First-principles data

Within HSE, an O vacancy holding one H in amorphous In-Sb oxide (In:Sb = 5:1) (remark: a learned potential made the glass; not checked against measurements) is found to have a σ over sites of the H insertion energy per atom, from H2 gas into the vacancy, empty charge state 0, filled charge state +1, E_F = CBM of 0.34 eV and a σ over sites of the H insertion energy per atom, from H2 gas into the vacancy, empty charge state +2, filled charge state +1, E_F = CBM of 0.64 eV.